{"formula": "Hf₄Ru₇Si₆", "sg": "No. 229", "case": "neutral hafnium-site vacancy, supercell size: 34 atoms", "xc": "optB86b-vdW", "DOS within ~0.4 eV of E_F [states/eV per atom]": 0.716}
{"formula": "Pd₃Sn₄", "sg": "No. 166", "xc": "PBEsol", "mean atomic volume [Å^3/atom]": 20.8}
{"formula": "BaSrGe₄Sb₄", "sg": "No. 10", "xc": "SevenNet-0 (machine-learned potential)", "VRH shear modulus G [GPa]": 8.88, "aggregate Young's modulus Y (VRH) [GPa]": 24.04, "maximum phonon frequency at Γ (simulation cell) [cm^-1]": 137.6, "alloy formation enthalpy from the R3̄m parent compounds SrGe₂Sb₂ and BaGe₂Sb₂ [meV per atom]": 1.150, "Poisson's ratio (Voigt–Reuss–Hill average)": 0.353, "longitudinal wave velocity of the polycrystalline aggregate [km s⁻¹]": 2.684}
{"formula": "Ba₃Zn₃Ga", "sg": "No. 2", "xc": "v2-sregTM", "DOS within ~0.4 eV of E_F [states/eV per atom]": 0.849}
{"formula": "Fe₈Co₂Si", "sg": "No. 12", "xc": "r2SCAN", "DOS within ~0.4 eV of E_F [states/eV per atom]": 0.511, "DOS spin polarization near E_F [%]": -37.86, "maximum site-projected spin moment [Bohr magnetons]": 2.830}
{"formula": "VPd₃Cu₂(101) surface", "sg": "No. 123", "case": "film 13.2 angstroms in thickness", "xc": "r2SCAN", "DOS within ~0.2 eV of E_F [states/eV per atom]": 0.699}
{"formula": "Pb₆SSe₃Te₂", "sg": "No. 25", "case": "indium at the lead position (site 2 of 6), 1 of 12 replaced", "xc": "HSE06", "calculated energy of the lowest unoccupied state relative to the highest occupied state [eV]": 0.000}
{"formula": "Ta2WMoN4", "sg": "P2/m", "case": "V substituting for Ta (site 2 of 2), 1 in 8", "xc": "r2SCAN", "lattice constant a [Å]": 4.920, "unit-cell parameter b [Å]": 2.894, "unit cell dimension c [Å]": 5.761, "avg. dopant–NN distance (6 neighbors) [Å]": 2.162, "volume change per atom [%]": -1.140}
{"formula": "TaW₇", "sg": "No. 123", "case": "lead at the tantalum position, 1 of 4 replaced", "xc": "HSE06", "DOS within ~0.4 eV of E_F [states/eV per atom]": 0.297}
{"formula": "Y₄AlS₃", "sg": "No. 65", "case": "phosphorus at the sulfur position (site 2 of 2), 1 of 12 replaced", "xc": "SevenNet-l3i5 (machine-learned potential)", "energy of substitution [eV]": 0.79}
{"formula": "Ru₃Rh₂CoAl₆", "sg": "No. 12", "case": "platinum at the ruthenium position (site 1 of 2), 1 of 6 replaced", "xc": "PET-MAD-S 1.6 (machine-learned potential)", "energy of substitution [eV]": -0.96}
{"formula": "CaMgGa₃(100) surface", "sg": "No. 119", "case": "film 6.3 angstroms in thickness", "xc": "AM05", "remark": "doubtful: the cells may differ in a second way, such as a distortion that only some of them made, so their differences needn't come from the stated change", "electron work function [eV]": 3.43}
{"formula": "Ba₃ScSn₂O₉", "sg": "No. 164", "case": "sulfur at the oxygen position (next to 2 Sn), 1 of 18 replaced", "xc": "SevenNet-0 (machine-learned potential)", "energy of substitution [eV]": 2.38}
{"formula": "InBiO₄", "sg": "No. 13", "xc": "r2SCAN", "remark": "doubtful", "calculated largest energy gap near the Fermi level [eV]": 1.508}
{"formula": "Ti₂ZnO", "sg": "No. 63", "xc": "HSE06", "calculated band gap [eV]": 0.00}
{"formula": "SrO2", "sg": "Cmcm", "case": "(100) surface, 10.3 Å film", "xc": "r2SCAN", "E_vac − E_VBM [eV]": 4.25}